At the r²SCAN level, Sc4Si (scandium silicide) (space group Pbcm) shows a computed energy gap of 0.00 eV.

At the r2SCAN+rVV10 level, chalcopyrite BeCN2 (space group I-42d) shows a computed energy gap of 4.31 eV.